{"formula": "4H-silicon carbide", "sg": "P6_3mc, no. 186", "case": "Si_C–O_C pair, 4H polytype, charge +1, spin 1/2, on the hexagonal site of C and the quasi-cubic site of C, about Cs symmetry, nucleus: Si with 4 C at 1.88 to 1.89 Å, 2.94 Å from the atom with the most spin", "xc": "PBEsol on HSE06 geometries", "remark": "this charge is never the stable one; the isotropic part lacks core polarization", "²⁹Si Fermi contact term [MHz]": -23.1, "axial component b of the ²⁹Si hyperfine tensor (A∥ = a + 2b) [MHz]": -2.03}